Q: What does revPBE give for CoCuAl₃ (I4mm, no. 107)?
A: The density of states N(E) averaged over approximately EF ± 0.2 eV is 0.384 states/eV per atom.

Q: What does WC give for Mo?
A: The density of states N(E) averaged over approximately EF ± 0.2 eV is 0.624 states/eV per atom and the mean carrier speed at the Fermi energy is 8.035 10⁵ m/s.

Q: What does r2SCAN meta-GGA give for TiGeSi (C2/c, no. 15) (+1.5% axial strain in the [100] direction)?
A: The density of states N(E) averaged over approximately EF ± 0.2 eV is 0.335 states/eV per atom.

Task: estimate the DFT (PBE) result for Y3Hf3CoHg2 (Amm2) (-2.4% uniaxial strain along [010], other dimensions held).
Answer: density of states N(E) averaged over approximately EF ± 0.2 eV 1.269 states/eV per atom